First-principles data

FeTlF6 (R-3, No. 148) / r²SCAN / density ρ 5.58 g cm⁻³ / cohesive energy of the solid 3.79 eV/atom
ZnTi2N (Cmcm, No. 63) / r²SCAN / density ρ 5.78 g cm⁻³ / cohesive energy of the solid 5.08 eV/atom / density of states at the Fermi level 0.52 per eV per atom
VNiKF5 (C2/m, No. 12) / r2SCAN+rVV10 / density ρ 4.00 g cm⁻³ / E_hull (compound itself excluded from the hull) 132 meV per atom / cohesive energy of the solid 4.67 eV/atom
In2PtMg2La (Cmcm, No. 63) / r²SCAN / density ρ 7.03 g cm⁻³ / E_hull (compound itself excluded from the hull) 95 meV per atom / cohesive energy of the solid 3.58 eV/atom / density of states at the Fermi level 0.38 per eV per atom